First-principles data

r2SCAN+U predicts that YCrF7 [P2_1/c] has an average Y Bader charge of 2.45 e, an average Cr Bader charge of 2.37 e and an average F Bader charge of -0.69 e.
r2SCAN+U predicts that VPO4 [Cc] has an effective mass of holes at an angle of 5° to [10−1] of 3.1 m_0, an effective mass of holes in the [101] direction of 3.3 m_0 and a hole eff. mass (b direction) of 3.4 m_0.
DFT-r2SCAN gives Ce3Cd2As6 [P-1] an average Bader volume per Ce atom of 21.0 Å3, an average Bader volume per Cd atom of 21.3 Å3 and an average Bader volume per As atom of 26.8 Å3.
DFT-r2SCAN predicts that Rb2GeW3O12 [C2] has an average Bader volume per Rb atom of 28.3 Å3, an average Bader volume per Ge atom of 5.8 Å3, an average Bader volume per W atom of 8.8 Å3 and an average Bader volume per O atom of 14.4 Å3.
DFT-r2SCAN gives Rb3AsO4 [Pnma] an energy above hull (E_hull) of 0.0 meV/atom, an atomisation energy per atom of 3.92 eV/atom and a ρ of 4.02 g/cm^3.
DFT-r2SCAN gives Hf3Zr3ZnSb2 [P-62m] an interband part of Im ε(ω) at a photon energy of 0.5 eV of 34, an interband part of Im ε(ω) at a photon energy of 0.75 eV of 29, an interband part of Im ε(ω) at a photon energy of 1 eV of 24, an interband part of Im ε(ω) at a photon energy of 1.25 eV of 25, an interband part of Im ε(ω) at a photon energy of 1.5 eV of 27 and an interband part of Im ε(ω) at a photon energy of 2 eV of 19.
DFT-r2SCAN predicts that Ti3Ta3Sn2 [R32] has a Js of 0.16 T and an electron spin polarisation at εF of 13 %.
DFT-r2SCAN gives Y3In [Immm] a Drude plasma energy ħΩ_p of 3.13 eV, a Fermi velocity vF (rms) of 3.60 ×10⁵ m/s, a product of electrical resistivity ρ and carrier mean free path λ of 19.2 ×10⁻¹⁶ Ω m², a lowest Drude plasma frequency of 2.95 eV, a Drude plasma energy (maximum over directions) of 3.47 eV and a resistivity–mean free path product along the best axis of 16.9 ×10⁻¹⁶ Ω m².